Co2Si (P63/mmc) was studied in PBE, where its ΔE_f equals -0.38 eV/atom. Measurements on Co2Si (Pnma) find a formation enthalpy of -115.9 kJ/mol, or -0.4004 eV/atom (298 K).
LiC12 (P6/mmm) was studied in r2SCAN (remark: doubtful: it includes the strain energy of another functional's geometry), where its ΔE_f equals -0.12 eV/atom.
ZrTi3O8 (C222) was studied in r2SCAN (remark: doubtful: it includes the strain energy of another functional's geometry), where its ΔE_f equals -3.39 eV/atom.
AlYN2 (P3m1) was studied in PBE (remark: doubtful: it includes the strain energy of another functional's geometry), where its ΔE_f equals -1.20 eV/atom.